Calculated properties

Q: What does r²SCAN+rVV10 give for an m-ZrO2 (-111) slab in vacuum (P21/c, 5 cation layers) (+3% equibiaxial strain, adsorbate-free) (remark: this method missed its lab check)?
A: The relative change in interlayer spacing from the bulk value for cation layers 1 and 2 (layer 1 at the surface, mean of the two faces) is 0.2 % and the relative change in interlayer spacing from the bulk value for cation layers 2 and 3 (layer 1 at the surface, mean of the two faces) is -0.2 %.

Task: estimate the r²SCAN+rVV10 result for a free-standing (100) film of 8 cation layers cut from tetragonal (P42/nmc) HfO2 (indexed on a 3.6 × 3.6 × 5.2 Å cell, with 1 × (O replaced by NH) on each face per 37 Å² cell) (remark: not checked against measurements; the film left that phase as it relaxed, and what it became depends on the search).
Answer: relative change in interlayer spacing from the bulk value for cation layers 1 and 2 (layer 1 at the surface, mean of the two faces) -32.6 %, relative change in interlayer spacing from the bulk value for cation layers 2 and 3 (layer 1 at the surface, mean of the two faces) 37.0 %, relative change in interlayer spacing from the bulk value for cation layers 3 and 4 (layer 1 at the surface, mean of the two faces) -26.0 % and relative change in interlayer spacing from the bulk value for cation layers 4 and 5 (layer 1 at the surface, mean of the two faces) 31.8 %

Q: What does r²SCAN+rVV10 give for a polar o-phase (Pca21) Hf0.5Zr0.5O2 (001) film with 2 layers of metal ions and vacuum on both sides (bare slab with optimized in-plane lattice, c as the polar axis, Hf planes alternating with Zr planes, areas and positive/negative faces defined as cut) (remark: this method missed its lab check; the film left that phase as it relaxed, and what it became depends on the search)?
A: The Δd_1,2/d_bulk (cation layers counted from the positive-polarization face) is -5.1 %.